Computed values

We ran DFT (LDA) on orthorhombic CrO3 (space group #40) (+3% uniaxial deformation along [100], cell otherwise fixed) (remark: doubtful) and found that its directionally averaged hole effective mass (harmonic mean) is 2.145 mₑ.